First-principles data

HSE06 predicts that SrSbTeO$_6$ (space group #163) has a sizes of the largest moments within atomic spheres (Te) of 0.14 μB and a sizes of the largest moments within atomic spheres (O) of 0.11 μB.

HSE06 predicts that Cs$_2$NpV$_3$F$_{12}$ (cesium neptunium vanadium fluoride) (space group #166) has a sizes of the largest moments within atomic spheres (Np) of 3.51 μB and a sizes of the largest moments within atomic spheres (V) of 2.02 μB.

HSE06 gives Mn$_8$O$_{13}$F$_3$ (space group #1) a sizes of the largest moments within atomic spheres (Mn) of 3.35 μB and a sizes of the largest moments within atomic spheres (O) of 0.11 μB.

HSE06 gives FrCuCl3 (space group C2/c) a sizes of the largest moments within atomic spheres (Cu) of 0.67 μB and a sizes of the largest moments within atomic spheres (Cl) of 0.13 μB.

HSE06 predicts that Rb$_3$KOs$_2$O$_8$ (rubidium potassium osmium oxide) (space group #164) has a sizes of the largest moments within atomic spheres (Os) of 0.70 μB and a sizes of the largest moments within atomic spheres (O) of 0.17 μB.

HSE06 gives Fe$_2$ZrF$_8$ (iron zirconium fluoride) (space group #12) a sizes of the largest moments within atomic spheres (Fe) of 3.44 μB.

HSE06 gives Mg$_{14}$ZnFeO$_{16}$ (magnesium zinc iron oxide) (space group #123) a sizes of the largest moments within atomic spheres (Fe) of 3.44 μB.

HSE06 predicts that Al2VBr8 (space group C2/c) has a sizes of the largest moments within atomic spheres (V) of 2.59 μB.

HSE06 gives RuAcO$_4$Cl (space group #12) a sizes of the largest moments within atomic spheres (Ru) of 0.79 μB and a sizes of the largest moments within atomic spheres (O) of 0.19 μB.

HSE06 predicts that AlMn$_2$YSr$_2$O$_7$ (space group #46) has a sizes of the largest moments within atomic spheres (Mn) of 4.02 μB.

HSE06 predicts that Li$_4$GeIrO$_6$ (space group #5) has a sizes of the largest moments within atomic spheres (Ir) of 0.50 μB and a sizes of the largest moments within atomic spheres (O) of 0.10 μB.

HSE06 predicts that Mn$_2$Na$_2$Si$_2$O$_7$ (space group #14) has a sizes of the largest moments within atomic spheres (Mn) of 4.11 μB.